First-principles data

Task: estimate the r²SCAN result for an O atom (bonded to 2 Ga and 1 Zn; 3.33 Å from the defect) at an O vacancy holding one H (charge -1; as H on metal; the missing O was bonded to 1 Ga and 3 Zn; nearest metals Zn at 2.0 Å, Ga at 2.2 Å, Zn at 2.5 Å, Zn at 2.5 Å and Zn at 2.7 Å) in low-density amorphous structure of InGaZnO4 at 5.53 grams per cubic centimetre (remark: such values missed their lab check; a learned potential made the glass; it may ionize in a larger cell; metals trap two of the electrons, and in HSE06 such forms are almost never as stable as charge +1).
Answer: NQCC C_Q for ¹⁷O 5.51 MHz and η (EFG) 0.33

Task: estimate the LAK ΔSCF on r2SCAN geometries result for an In atom (with a share of the trapped electrons; neighbours O at 2.13, 2.18, 2.21, 2.22 and 2.62 Å; nearest metal In at 2.93 Å; 2.56 Å from the defect) at interstitial H (charge -1; as a hydroxyl; nearest metals Zn at 2.5 Å, In at 2.6 Å, In at 2.7 Å, Zn at 2.8 Å and In at 2.8 Å) in a-InZnO (In:Zn = 1:1) (remark: not checked against measurements; a learned potential made the glass; it may ionize in a larger cell; metals trap two of the electrons, and in HSE06 such forms are almost never as stable as charge +1; includes a lasting rearrangement of the glass; without the cell's charged background, about 0.2 eV higher per unit of positive charge).
Answer: In 3d chemical shift in binding energy, referenced to the average of all In sites in the defect-free film -0.36 eV

Q: What does transition-state theory on r2SCAN-D4//PBE0-D3(BJ) give for the gas-phase reaction PEt3 + NH3 → PEt2(NH2) + C2H6 (remark: not checked against measurements; the barrier from the reactants' complex may be much higher)?
A: The common logarithm of the pseudo-unimolecular rate constant in s⁻¹ at 200 °C with the co-reactant at 100 Pa is -27.9, the common logarithm of the pseudo-unimolecular rate constant in s⁻¹ at 300 °C with the co-reactant at 100 Pa is -22.6 and the common logarithm of the pseudo-unimolecular rate constant in s⁻¹ at 400 °C with the co-reactant at 100 Pa is -18.8.

Q: What does PBEsol ΔSCF on r2SCAN+rVV10 geometries give for an O atom (bonded to H and C; donating an H bond to O) of intact adsorbed CF3COOH on surface of dried amorphous SiO2, with exposed Si atoms under strain and 1.4 free OH per square nanometre (at a coverage of 0.69/nm²) (remark: its lab check passed, but had no case like this; one small patch, and a learned potential made the glass; the surface is metastable, as it has a lower form; at best metastable, as a reacted form is lower; less sure, as electrons probably drifted into a level that the hole pulls down)?
A: The binding energy E_b of the oxygen 1s level with respect to the vacuum level of the surface without adsorbates (calibrated to one measured line) is 540.97 eV and the O 1s core-level shift with respect to the substrate line is 2.80 eV.

Task: estimate the PBEsol ΔSCF on r2SCAN geometries result for O substituting for C (O_C) in 4H-SiC (4H polytype, charge 0, on the C site with 4 Si at 1.89 Å, atom: C with 4 Si at 1.90 to 1.91 Å, 3.1 Å from the defect) (remark: such values missed their lab check).
Answer: C 1s BE shift referenced to the same crystallographic site in the pristine host 0.31 eV and C 1s binding energy minus its site-averaged value in the defect-free lattice 0.28 eV

Task: estimate the transition-state theory on PBEsol with r2SCAN+rVV10's prefactor result for a single Cu_ad on Cu-substituted W(110) (top-layer Cu atomic fraction 0.25) (remark: not checked against measurements; the added element's arrangement is assumed).
Answer: hop frequency per pathway in the easiest direction at 25 °C 59000 s⁻¹, hop frequency per pathway in the easiest direction at 100 °C 2e+06 s⁻¹, hop frequency per pathway in the easiest direction at 250 °C 1.1e+08 s⁻¹ and hop frequency per pathway in the easiest direction at 400 °C 1.1e+09 s⁻¹

Task: estimate the HSE result for the Ru interstitial (Ru_i) in HfO2 (Pca21) (remark: a lower state may be missing; this method missed its lab check).
Answer: lowest stable defect charge state -2 e

Task: estimate the PBEsol on r2SCAN+rVV10 geometries result for the F_O defect at a head-to-tail 90° (101) domain wall in tetragonal PbTiO3 (+1 charge state, defect on the (0.5, 0, 0.5) site of the nonpolar parent phase's unit cell, one defect for every 89 Å² of wall) (remark: not checked against measurements; the periodic cell distorts the wall's potential step; uncorrected for its images' field, which can attract the wall; a lower bound).
Answer: maximum cumulative energy rise as the domain wall passes the defect, easier direction 0.114 eV and overall energy barrier for the domain wall to pass the defect, harder direction 0.181 eV

Q: What does r2SCAN+rVV10//rev-vdW-DF2 give for COOH(ads) → CO(ads) + OH(ads) on Co(0001) (remark: the same calculation in rev-vdW-DF2 missed its lab check; the saddle is mainly another motion than the bond's breaking)?
A: The transition-state energy relative to the adsorbed reactant is 0.45 eV.

Task: estimate the rev-vdW-DF2 result for the band of the antisymmetric N-H stretch of weakly hydrogen-bonded NH2 bonded to Si (2 modes per cell) at the reacting site before the step N-H* + SiH3(NiPr2) → N-SiH3* + HNiPr2 on β-Si3N4(0001) surface terminated with 6.0 NH2 and 6.0 NH per nm² (computational cell 1.5 nm² in area) (remark: such values missed their lab check in r2SCAN+rVV10).
Answer: mean harmonic wavenumber weighted by IR intensity 3492 1/cm

Q: What does PBE0-D3(BJ)//ωB97X-D3(BJ) give for gaseous CH2Cl2 (name: dichloromethane) (remark: not checked against measurements)?
A: The AEA (anion consists of loosely bound fragments) is 0.62 eV and the vertical detachment energy (VDE) of the anion as a loosely bound fragment complex is 3.72 eV.

Q: What does r2SCAN ΔSCF give for Br substituting for O (Br_O) in sapphire (Al2O3) (charge +1, atom: O with 4 Al at 1.75 to 2.07 Å, 3.9 Å from the defect) (remark: such values missed their lab check)?
A: The O 1s core-level binding energy shift from the defect-free crystal is 0.78 eV, the O 1s BE shift due to initial-state effects, relative to the perfect lattice is 0.69 eV and the final-state contribution to the O 1s core-level shift relative to the perfect crystal is 0.09 eV.